## Ba2Pd6AuSb (C2/m)
r²SCAN results
bare plasma frequency ω_pl: 2.55 eV
rms band velocity at the Fermi level: 4.22 ×10⁵ m/s
product of resistivity and mean free path: 33.1 ×10⁻¹⁶ Ω m²
minimum plasma frequency: 2.04 eV
max. plasma freq.: 2.77 eV
figure of merit ρλ along the optimal transport axis: 28.1 ×10⁻¹⁶ Ω m²